Simulation summary

Q: What does LDA give for Ba2SrSnO (P4/mmm)?
A: The E_f is -1.63 eV/atom.

Q: What does LDA give for TiRh2Zn (P4/mmm)?
A: The E_f is -0.76 eV/atom.

Task: estimate the r2SCAN result for Gd3InO (P-4m2).
Answer: E_f -1.53 eV/atom

In the lab, MgZn2 (ε) shows a formation enthalpy of -32.7 kJ/mol.
Task: estimate the PBEsol result for C15 MgZn2 (Fd-3m, No. 227).
Answer: E_f -0.14 eV/atom

Task: estimate the HSE06 result for Mg2Cd2ZnS5 (Cm, No. 8).
Answer: E_f -1.13 eV/atom

Q: What does PET-MAD-S 1.6 (machine-learned potential) give for MgLa4Al (P4/mmm, No. 123) (remark: doubtful: it relaxed to a cell whose proportions differ from the given one's by over 8%)?
A: The E_f is -0.17 eV/atom.

Q: What does HSE06 give for LaNi2SbAs (Cmcm, No. 63)?
A: The E_f is -0.89 eV/atom.

Q: What does r2SCAN give for BaSr2W2O9 (R3m, No. 160)?
A: The E_f is -2.91 eV/atom.